First-principles data

Compound	Space group	Method	Remark	Result
Ta$_{4}$Ru$_{2}$NiPdSn$_{4}$	#82	r2SCAN	-	m$_{h}$* (harmonic average over directions) 0.549 m_e
PbSn$_{5}$Te$_{6}$ (lead tin telluride)	#12	PET-OMAD-S (machine-learned potential)	-	lowest q = 0 optical phonon frequency ν$_{opt}$ (minus sign if imaginary) 30.08 cm-1
Ge3ZnS3Se	R3m	HSE06	-	theoretical E$_{g}$ 0.20 eV
U-Mn compound UMn$_{2}$	#74	r2SCAN	doubtful: the reference from which the result counts may be unsound	enthalpy of formation 0.26 eV atom⁻¹